Simulation summary

crystal & space group & system & functional & remark & result \\
\hline
non-crystalline In–Ga–Zn oxide with [In]:[Ga]:[Zn] = 3:1:1 & - & Zn atom (bonded to 4 O; 2.68 Å from the defect) at interstitial H (charge -1; as a hydroxyl; nearest metals In at 2.5 Å, Zn at 2.7 Å, In at 2.7 Å, In at 2.8 Å and In at 3.1 Å) & DFT (r2SCAN) & not checked against measurements; a learned potential made the glass; it may ionize in a larger cell; metals trap two of the electrons, and in HSE06 such forms are almost never as stable as charge +1; includes a lasting rearrangement of the glass; without the cell's charged background, about 0.2 eV higher per unit of positive charge; with the core hole its sign may differ & initial-state Zn 1s binding-energy shift (relative to its element's mean in the defect-free film) -0.39 eV; initial-state Zn 1s binding-energy shift (relative to the same atom without the defect) -0.22 eV \\
bare Cu(111) & - & one impact of a neutral 25 eV H atom, incident along the normal, aimed at a point 0.1 Å from the highest Cu atom, on a line that passes 0.10 Å from Cu at the top and 1.36 Å from Cu 2.1 Å below the top, slab at 0 K, at the moment of the greatest force on the projectile & PBEsol on r2SCAN geometries & not checked against measurements; the pseudopotentials make the closest collision's repulsion too high; one trajectory, not a mean; leaves out the loss to the electrons, which may be larger & potential energy (relative to the slab at rest and the projectile far away) 24.28 eV \\
diamond cubic Si & - & $\mathrm{C_{Si}}$–$\mathrm{N_{i}}$, charge 0, C1 symmetry, local vibrational mode: the 3rd highest of 5, mainly a stretch of Si-C & PBEsol at r2SCAN's lattice & - & harmonic wavenumber (64-site cell, one k-point) 660 cm-1 \\
fluorinated monoclinic HfO2(-111), with 18.3 F per nm² & - & reaction Hf* + 4 F* + 3 HNMe2(g) → Hf vacancy + HfF(NMe2)3(g) + 3 HF(g) at a top Hf atom (originally bonded to already come out onto the surface, 6.3 Å from its site, and has 6 F), in a rebuilt form of the surface, 1.31 nm² cell & ωB97M-V//r2SCAN+rVV10 & r2SCAN+rVV10 missed its lab check on which materials etch; the surface has many rebuilt forms, and lower ones may exist; the surface is metastable, as it has a lower form & overall reaction energy per atom removed 6.38 eV \\
OH-terminated α-cristobalite SiO$_2$(101) with 4.9 single Si-OH groups per nm² & - & band of the Si-O stretch of OH bonded to Hf and Si (mixed with the motion of the slab's own bonds; one mode per cell) at the reacting site before the step O-HfCl3* + H2S → O-HfCl2(SH)* + HCl (earlier: HfCl4 binds at O-H and loses Cl as HCl), cell area 1.6 nm² & r2SCAN+rVV10 & such values missed their lab check in r2SCAN+rVV10; less sure, as it couples to atoms that were held & harmonic wavenumber 830 cm-1; harmonic wavenumber with D in place of H 808 cm-1 \\
H$_3$O⁺-mediated Si–O bond hydrolysis in Si(OH)$_2$F–OSi(OH)$_3$ (SiO$_2$ cluster model) in aqueous solution & - & microsolvated by 3 extra waters, 1 mol/L etchant, associative route & PBE0-D3(BJ)/SMD//B3LYP-D4 & this method missed its lab check; in ωB97M-V/SMD it lies below a neighboring minimum, so is no barrier from that side; probably too high, as the hydronium must stay beside the bond & Gibbs energy of the second transition state relative to the separated reactants (H transfer, 25 °C) 62.5 kJ/mol; Gibbs energy of the third transition state relative to the separated reactants (H transfer, 25 °C) 74.5 kJ/mol; Gibbs energy of the fourth transition state relative to the separated reactants (Si-O breaks, 25 °C) 73.7 kJ/mol \\
the gas-phase ion-pair formation e⁻ + Rh(SiH3)(CO)2 → Rh(SiH3)(CO)⁻ + CO⁺ + e⁻ & - & - & CCSD(T)//ωB97X-D3(BJ) & not checked against measurements & thermochemical threshold energy at 0 K 14.12 eV \\
an adlayer of NiCp on Si-terminated NiSi2(111) & - & 1.54 nm² cell & rev-vdW-DF2 & - & work function (0.7 per nm²) 4.41 eV; mean Bader charge per adsorbate (0.7 per nm²) -0.64 e; work function (1.3 per nm²) 4.22 eV; mean Bader charge per adsorbate (1.3 per nm²) -0.67 e; work function (2.0 per nm²) 4.05 eV; mean Bader charge per adsorbate (2.0 per nm²) -0.68 e \\
hexagonal BN & - & $\mathrm{Ba_{B}}$ defect & r2SCAN+rVV10 & - & distance from the Ba atom to its nearest neighbour, N (charge 0) 2.56 Å; displacement of the Ba atom from the lattice site (charge 0) 1.44 Å; distance from the Ba atom to its nearest neighbour, N (charge -1) 2.39 Å; displacement of the Ba atom from the lattice site (charge -1) 1.17 Å \\
BN adsorbed on the Ni/Si termination of NiSi(111) & - & - & optB88-vdW//rev-vdW-DF2 & the same calculation in rev-vdW-DF2 missed its lab check & formation energy (against BH3(g), NH3(g) and H2(g)) -1.16 eV \\
Cu2O & Pn-3m & Cd on Cu's site & r2SCAN with HSE06 band edges & this method missed its lab check & highest stable charge 1 e; lowest stable charge -1 e \\
third intermediate in the aqueous cleavage of the Si-O bond of SiF3-OSi(OH)3 (a cluster model of SiO2) by acid hydrolysis with H3O⁺ & - & 3 further explicit waters, etchant at 1 mol/L, associative path; at this point: adduct & ωB97M-V/SMD//B3LYP-D4 & - & Si-O Wiberg bond order (bond to the leaving group) 0.38; intrinsic atomic orbital charge on the central Si 2.05 e; intrinsic atomic orbital charge on the leaving O -0.85 e \\
β-MoSi$_2$ & P6$_2$22, no. 180 & $\mathrm{Li_{i}}$ defect, chemical potentials referenced to the elemental phases & rev-vdW-DF2 with HSE06 band edges & an unsure finite-size correction; a lower state may be missing; not checked against measurements & formation energy with Fermi level in mid gap 4.32 eV; most stable charge with Fermi level in mid gap 1 e \\
dimerized Ge(100) slab (2×1 reconstruction, one terminal H per dimer atom) & - & band of the antisymmetric C-H stretch of CH3 bonded to Si (6 modes per cell) at the reacting site after the step Ge-H* + SiMe3(NMe2) → Ge-SiMe3* + HNMe2, cell area 1.3 nm² & DFT (PBEsol) & the product may have lower forms & mean length of the stretching bonds 1.104 Å \\
O vacancy near the SiO$_2$/4H-SiC interface on the polar basal-plane faces & - & 5.2 Å into the amorphous SiO2 from interface 1, the Si face, (0001), of 4H-SiC against SiO2, total charge 0, reaction: Si-Si + H2 → Si-H + H-Si & r2SCAN+rVV10 + transition-state theory with a kT/h prefactor & one path at one site in one model; not checked against measurements & log10 of the zero-point-corrected forward rate per second (at 125 °C) -13.1; log10 of the zero-point-corrected forward rate per second (at 400 °C) -2.2; log10 of the zero-point-corrected reverse rate per second (at 125 °C) -27.0; log10 of the zero-point-corrected reverse rate per second (at 400 °C) -10.4 \\
non-crystalline In–Ga–Zn oxide with [In]:[Ga]:[Zn] = 1:1:4 & - & O atom (neighbours Ga at 1.90 Å (which has 5 O), In at 2.10 Å (6 O), Zn at 2.11 Å (4 O), Zn at 2.20 Å (4 O); 2.79 Å from the defect) at an O vacancy (charge 0; the missing O was bonded to 1 Ga and 3 Zn; nearest metals Zn at 1.5 Å, Ga at 1.6 Å, Zn at 2.2 Å, Zn at 2.6 Å and Zn at 2.8 Å), spectral broadening 1 eV, measured ZnO peak used as the energy calibration standard & r2SCAN with a full core hole & not checked against measurements; a learned potential made the glass; includes a lasting rearrangement of the glass & peak cross-section of the O K-edge absorption (1st of 3 peaks) 1.13 Mb; peak cross-section of the O K-edge absorption (2nd of 3 peaks) 0.77 Mb; peak cross-section of the O K-edge absorption (3rd of 3 peaks) 0.43 Mb \\